Calculated properties

Cu2CaO2 (space group I-42d) by DFT (r2SCAN) -> net magnetic moment μ 0.00 Bohr magnetons per atom
TaInMg2O6 (space group R3) by DFT (r2SCAN) -> net magnetic moment μ 0.00 Bohr magnetons per atom
Ir2Be3 (space group P-3m1) by DFT (r2SCAN) -> net magnetic moment μ 0.00 Bohr magnetons per atom
ordered PbBr1.25Cl0.75 (space group Pm) by r2SCAN+rVV10 -> net magnetic moment μ 0.00 Bohr magnetons per atom